Simulation summary

tetragonal AgI in P4/nmm | r2SCAN+rVV10 | net magnetization: 0.00 μB per atom